Simulation summary

SnP [P63/mmc], started as NiAs type / LDA (remark: doubtful: it includes the strain energy of another functional's geometry) / relative energy vs. the I4mm polymorph: 80.58 meV/atom
ilmenite-type TiZnO3 [R-3, No. 148] / PBEsol / atomic volume: 10.3 Å3/atom